Simulation summary

Crystal; System; Method; Remark; Interatomic Cl-Hf distance in the activated complex (bond made by the reaction) [Å]; Interatomic H-F distance in the activated complex (bond made by the reaction) [Å]; r(H-Cl) at the TS, bond broken [Å]; r(F-Hf) at the TS, bond broken [Å]; Lower bound on the imaginary frequency of the first-order saddle point [cm⁻¹]
amorphous-phase HfO2, θ(F) = 6.7 nm⁻²; ligand transfer F* + HCl → Cl* + HF, which hands Cl to a top Hf atom (originally bonded to 5 F and 1 O), simulation cell with a 1.19 nm² cross-section parallel to the surface; r2SCAN+rVV10; "one patch of a glass that a learned potential made; the surface is metastable, as it has a lower form"; 2.72; 1.34; 1.42; 2.07; 257